Calculated properties

Crystal	Symmetry	Theory	Volume [Å^3/atom]
CsMgAuSeS	C2/m, no. 12	r2SCAN meta-GGA	28.9
PtAu2	Cmcm	PET-OMAD-S (machine-learned potential)	16.3